According to HISS + transition-state theory with a kT/h prefactor, V_O near the interface of HfO2/SiO2 on Si0.75Ge0.25(001) pseudomorphically strained to Si (0.3 Å into the Si0.75Ge0.25 from interface 1, the upper (001) face of Si0.75Ge0.25 against SiO2, total charge 0, reaction: Si-Si + NH3 → Si-NH2 + H-Si) (remark: one path at one site in one model; not checked against measurements) has a decadic logarithm of the forward rate constant in 1/s, corrected for zero-point energy, at 125 °C of -35.6, a decadic logarithm of the forward rate constant in 1/s, corrected for zero-point energy, at 400 °C of -15.6, a zero-point-corrected log10 of the reverse reaction rate in s⁻¹ at 125 °C of -5.9 and a zero-point-corrected log10 of the reverse reaction rate in s⁻¹ at 400 °C of 2.0. At the rev-vdW-DF2//r2SCAN+rVV10 level, TiCl4/NiO(100), clean surface (coverage 0.73 per nm², intact) (remark: not checked against measurements; no Hubbard U) shows a ΔE_ads (negative means binding) of -2.61 eV. At the transition-state theory on r2SCAN+rVV10 level, tricarbonyl(trimethylenemethane)ruthenium adsorbed on a full inhibitor layer of benzenethiol (bound by PhSH → C6H5* + S* + ½ H2; 1.9 per nm²) on clean (0001) facet of Ru (1.57 nm² cell, gas at 10 Pa) (remark: not checked against measurements; it binds more strongly between the inhibitors; rates may be too high at low temperature; with estimated vibrations) shows a log10(θ) at adsorption-desorption equilibrium for the intact molecule, 250 °C, reactions ignored of -8.3. At the r2SCAN on r2SCAN+rVV10 geometries level, a C atom (bonded to 2 H, N and C; one of 6 alike) of gaseous tris(diethylamido)gallium (Ga(NEt2)3) (isolated molecule) shows a C Bader charge (ground state) of 0.40 e, a final-state partial charge on C from Bader analysis, including the charge of the core hole of -0.73 e and a range of initial-state C 1s core-level shifts among like atoms (max − min) of 0.13 eV. According to r2SCAN+rVV10//rev-vdW-DF2, cleavage of chlorine from surface-bound SiCl2, with SiCl and Cl both staying adsorbed, on C54-TiSi2(111) terminated by silicon (remark: the same calculation in rev-vdW-DF2 missed its lab check; the saddle has no imaginary mode on a rigid slab; the surface itself rearranges) has a forward activation barrier from the adsorbed reactant of 0.62 eV and a transition-state energy referenced to the vapor-phase reactant of -1.60 eV. According to r2SCAN+rVV10, Sc-doped wurtzite GaN with Sc on 25% of cation sites ((0001) film at -3% biaxial strain, one quasi-random Ga36Sc12N48 cell, uniform polarization reversal through the layered hexagonal structure) (remark: not checked against measurements) has a ferroelectric switching barrier of 563.6 meV per formula unit and an energy offset of the reversed-polarization state from the starting state, without dopant migration of 1.4 meV per formula unit. According to r²SCAN, a Ga atom (bonded to 4 O; 3.42 Å from the defect) at interstitial H (charge -1; as H on metal; nearest metals In at 1.8 Å, In at 1.9 Å, Zn at 2.6 Å, Ga at 2.8 Å and In at 3.4 Å) in amorphous InGaZnO4 with a low mass density of 5.24 g cm⁻³ (remark: such values missed their lab check; a learned potential made the glass; usually not the lowest form at this charge; includes a lasting rearrangement of the glass) has a ⁷¹Ga quadrupolar coupling constant C_Q of 13.2 MHz and a η_Q of 0.34. At the optB88-vdW//r2SCAN+rVV10 level, the reaction MoO2Cl2 → MoO2Cl* + Cl* at a full inhibitor layer of ethanol (bound by EtOH → C2H5O* + ½ H2; 4.7 per nm²), less one molecule per cell, on clean (111) facet of Cu (1.48 nm² cell) (remark: not checked against measurements; the inhibitors move aside, over an unknown barrier) shows a TS energy relative to separated reactants of -1.26 eV, an activation barrier relative to the adsorbed state of 0.14 eV, a shift of the transition-state energy by the inhibitor, inhibited less uninhibited surface, each at its best site of -0.47 eV and an energy change of reaction from isolated reactants to adsorbed products of -1.39 eV. According to r2SCAN + Boltzmann transport with a constant relaxation time, YTe3 (Cmcm) (r2SCAN structure, axes a < c < b) (remark: this method missed its lab check on Hall coefficients for a constant mean free path; without dispersion, so weakly bound layers or chains may lie too far apart; so anisotropic that a polycrystal's value can lie far from the mean; numerically unsure, as it hardly conducts in one direction) has an ordinary R_H (B ∥ a, B → 0, 295 K) of -3.51 ×10⁻¹⁰ m³/C, an ordinary Hall effect (OHE) coefficient in a weak b-axis magnetic field at 295 K (negative for electrons) of 0.595 ×10⁻¹⁰ m³/C, an ordinary weak-field Hall coefficient at 295 K with the field along the c axis (negative for electron-like carriers) of -6.86 ×10⁻¹⁰ m³/C and an orientationally averaged weak-field ordinary Hall coefficient at 295 K of -3.26 ×10⁻¹⁰ m³/C. At the PBEsol (partly with r2SCAN force constants) + T-matrix and Boltzmann transport level, Cr on C's site in 4H-SiC (P63mc) (4H polytype, quasi-cubic (k) C site, charge +1, 3 unpaired electrons, Cr relaxed off the site, like an interstitial beside a vacancy, no free-carrier scattering, averaged over directions) (remark: the same calculation in r2SCAN missed its lab check on dopants that give free carriers; the defect's scattering is probably a little low; leaves out scattering by the defect's spin or reorientation; rough, as it's largely extrapolated to long waves; from a small supercell, whose images affect the defect strongly) shows a lattice thermal conductivity κ_L (300 K, 1e21 defects/cm³) of 49.1 W/mK. At the optB88-vdW//rev-vdW-DF2 level, adsorbed Ni(NO) on Al/Ni-terminated NiAl(110) (remark: the same calculation in rev-vdW-DF2 missed its lab check) shows a formation energy taking Ni(s), NH3(g), H2O(g) and H2(g) as the reference states of 2.77 eV. According to scalar-relativistic PBE0, the sodium–thallium neutral-atom pair in isolation (lowest electronic state found, classical scattering by the repulsive part of the potential, by centre-of-mass energy) (remark: not checked against measurements) has a σ_MT(E = 100 eV) of 3.94 Å², a σ_MT(E = 300 eV) of 2.37 Å², a σ_MT(E = 1000 eV) of 1.20 Å² and a σ_MT(E = 3000 eV) of 0.599 Å². According to rev-vdW-DF2, CoAl(110) slab, Al/Co-terminated, with adsorbed atomic H has a d_min(H–Co), adsorbate H to surface Co of 1.69 angstrom. At the r²SCAN level, gadolinium and tantalum co-doped Hf0.5Zr0.5O2, monoclinic P21/c polymorph, 6.25% and 6.25% of cation sites respectively (stress-free, one quasi-random Hf14Zr14Gd2Ta2O64 cell) shows an ε_r^S (static, mean) of 19.6, a smallest principal component of the clamped static dielectric tensor of 16.0, an intermediate principal value of the clamped static dielectric tensor of 20.5 and a greatest principal value of the static relative permittivity tensor at zero strain change of 22.3. According to transition-state theory on r2SCAN+rVV10, tetrakis(dimethylamido)hafnium adsorbed on a full inhibitor layer of acetic acid (bound by AcOH + OH* → C2H3O2* + H2O; 3.9 per nm²) on amorphous Ta2O5 with 4.7 OH/nm² (1.27 nm² cell) (remark: not checked against measurements; one patch of a glass that a learned potential made; the slab has a lower form; with estimated vibrations) has a log10 of the molecular desorption rate constant in s⁻¹ at 150 °C of 12.8. At the r2SCAN+rVV10 level, RP-structured Sr3Ti2O7 ((001) film at -3% biaxial strain, space group Ccce) (remark: not checked against measurements) shows a CN_eff(Ti) of 5.9, a maximum displacement d_max of Ti from its ideal site of 0.03 angstrom and a maximum displacement d_max of O from its ideal site of 0.23 angstrom. At the r2SCAN+rVV10 level, a t-ZrO2 (110) slab in vacuum (P42/nmc, 6 cation layers) (indexed on a 3.6 × 3.6 × 5.2 Å cell, with 1 × (O replaced by NH) on each face per 26 Å² cell) (remark: not checked against measurements; it may have no barrier to the lower form; only metastable) shows a mean metal–ligand bond length of surface NH species attached to 2 metal centres of 2.15 angstrom, an average Bader charge of surface NH bonded to 2 cations of -1.17 e, an average bond length of 2-fold coordinated surface O of 2.03 angstrom, an average Bader charge on surface O atoms bonded to 2 cations of -1.27 e, an average bond length of 4-fold coordinated surface O of 2.24 angstrom and an average Bader charge on surface O atoms bonded to 4 cations of -1.35 e. According to optB88-vdW//r2SCAN+rVV10, the reaction BuPO3H2 → C4H10O3P* + H* (by C-H scission; BuPO3H2 = butylphosphonic acid) on bare W(110) (1.13 nm² cell) (remark: r2SCAN+rVV10 missed its lab check on barriers) has an activation barrier relative to the adsorbed state of 0.89 eV and a TS energy relative to separated reactants of -0.94 eV. At the rev-vdW-DF2 level, a 5-atom Ag cluster on bare Ge(100), with buckled dimers (p(2×2)) (unreacted with the surface) (remark: the same calculation in r2SCAN+rVV10 missed its lab check; may include a change of the surface itself; an atom lies within the surface) shows an energy of the heaped or upright form less the flat-lying form of 0.51 eV. At the harmonic transition-state theory on optB88-vdW//rev-vdW-DF2 level, CF3CO(a) → CF2CO(a) + F(a) on the Rh(211) facet (remark: the same calculation in rev-vdW-DF2 missed its lab check on barriers) shows a log10 k_fwd (s⁻¹) at 200 °C of 3.3, a log10 k_fwd (s⁻¹) at 300 °C of 4.9, a log10 k_fwd (s⁻¹) at 400 °C of 6.1 and a log10 of the reverse rate coefficient in s⁻¹ per surface site at 300 °C, for unit coverages of the reacting species of -1.1. According to HSE06 ΔSCF on r2SCAN geometries, a Zn atom (neighbours O at 1.96, 2.03, 2.04 and 2.07 Å; nearest metal Zn at 3.05 Å; 2.4 Å from the defect) at interstitial H (charge +1; as a hydroxyl; nearest metals Zn at 2.4 Å, Zn at 2.4 Å, Zn at 2.6 Å, Zn at 2.8 Å and Zn at 2.8 Å) in gallium zinc oxide (amorphous, 1 Ga per 5 Zn) (remark: not checked against measurements; a learned potential made the glass; includes a lasting rearrangement of the glass; without the cell's charged background, about 0.2 eV higher per unit of positive charge) has a Zn 2p chemical shift in binding energy, referenced to the average of all Zn sites in the defect-free film of 0.68 eV. At the r2SCAN-D4//ωB97X-D3(BJ) level, gaseous MgCp2 (name: bis(cyclopentadienyl)magnesium) (remark: not checked against measurements; the ion is at best metastable) shows an EA_adiab of -0.26 eV and an anion vertical electron detachment energy (VEDE) of 1.16 eV. At the ωB97M-V/SMD//B3LYP-D4 level, the aqueous cleavage of the Zr-O bond of ZrF3-OZr(OH)3 (a cluster model of ZrO2) by HCl (3 further explicit waters, etchant at 1 mol/L, its parts already together, a path on which the metal first binds the new group) (remark: this method missed its lab check; includes the metal's uptake of water; the metal may hold too few waters; forms with a further bridge, which can be much lower, were left out) shows a ΔE_elec of the reactant complex vs. separated reactants of -186.8 kJ mol⁻¹, an electronic energy of the first transition state (Zr-Cl bond formation) relative to the separated reactants of -158.3 kJ mol⁻¹, an electronic energy of the intermediate (bond intact, new non-water ligand on the metal) relative to separated reactants of -202.9 kJ mol⁻¹, an electronic energy of the second transition state (Zr–O bond breaking) with respect to the isolated reactants of -142.1 kJ mol⁻¹ and a ΔE_el(separated reactants → product complex) of -159.0 kJ mol⁻¹. At the ωB97M-V//ωB97X-D3(BJ) level, the gas-phase dissociation Cu(nacnac)(PH3)⁺ → Cu(nacnac)⁺ + PH3 (nacnac: N,N'-dimethyl-2,4-pentanediiminato) (remark: not checked against measurements) shows a D(0 K) of 1.43 eV.